Simulation summary

(2×2)-O_fcc/Ir(111) at θ_O = 0.25, surface Ir atom (bonded to 9 Ir, and to Cl of the adsorbate; 1.2 Å below the adsorbate-free surface's top heavy atom; one of 2 alike) beside intact adsorbed InCl3, adsorption density 0.98 nm⁻²; PBEsol ΔSCF on r²SCAN+rVV10 geometries (remark: its lab check passed, but had no case like this; partly dissociated, with a bond stretched by over 18%); Ir 4f7/2 binding energy (referenced to the Fermi level, calibrated to one measured line) 60.50 eV; Ir 4f7/2 relative binding energy (substrate line set to zero) -0.31 eV